Calculated properties

Ge (germanium) (space group Fd-3m, cubic), As substituting for Ge at the (111) coherent twin boundary, defect charge +1, its bulk site taken as zero
functional: r2SCAN (VASP)
remark: not checked against measurements
relative energy of the site with local hexagonal stacking at a distance of 1.2 Å from the middle of the fault: -0.031 eV
E_site at d = 2.1 Å from the fault center (cubic layer): -0.015 eV
E_site at d = 4.5 Å from the fault center (cubic layer): 0.002 eV
E_site at d = 5.3 Å from the fault center (cubic layer): -0.004 eV